Si-centred dangling bond with C₃ back-bonds near the nitrogen-incorporated SiO2/4H-SiC polar-face interfaces, 0.7 Å into the 4H-SiC from interface 1, the Si face, (0001), of 4H-SiC against nitrided SiO2, total charge 0, reaction: Si-H + HCl → Si-Cl + H2 / HSE06 + transition-state theory with a kT/h prefactor (remark: one path at one site in one model; not checked against measurements) / log10 of the zero-point-corrected forward rate per second (at 125 °C) -0.8 / log10 of the zero-point-corrected forward rate per second (at 400 °C) 5.0
regular Si-N bond near the interface of nitrided SiO2 on Si0.75Ge0.25(110) strained to Si, 0.2 Å into the amorphous SiO2 from interface 1, total charge 0, reaction: Si-N + H2 → Si-H + H-N / HSE06 + transition-state theory with a kT/h prefactor (remark: one path at one site in one model; may include a change elsewhere in the stack; not checked against measurements) / log10 of the zero-point-corrected forward rate per second (at 125 °C) -0.2 / log10 of the zero-point-corrected forward rate per second (at 400 °C) 5.4 / log10 of the zero-point-corrected reverse rate per second (at 125 °C) -9.6 / log10 of the zero-point-corrected reverse rate per second (at 400 °C) -0.2
an O vacancy near the interface of SiO2 on Si(110), 2.6 Å into the amorphous SiO2 from interface 1, total charge 0, reaction: Si-Si + a free H atom → Si• + H-Si, or a bridge of H / LC-ωPBE + transition-state theory with a kT/h prefactor (remark: one path at one site in one model; not checked against measurements) / log10 of the zero-point-corrected forward rate per second (at 125 °C) -12.5 / log10 of the zero-point-corrected forward rate per second (at 400 °C) -1.9 / log10 of the zero-point-corrected reverse rate per second (at 125 °C) -26.1 / log10 of the zero-point-corrected reverse rate per second (at 400 °C) -9.9